Calculated properties

NaLi3AgCl3Br2 (space group Imm2) by PET-MAD-S 1.6 (machine-learned potential) (remark: doubtful: the cell and its end members may not have kept one structure) => Na₄AgCl₃Br₂–Li₄AgCl₃Br₂ mixing energy (Immm endmembers as reference) 12.81 meV atom⁻¹
AgLiNa₃Cl₃Br₂ (space group Imm2, no. 44) by PBE0 (remark: doubtful: it includes the strain energy of another functional's geometry) => Na₄AgCl₃Br₂–Li₄AgCl₃Br₂ mixing energy (Immm endmembers as reference) 8.207 meV atom⁻¹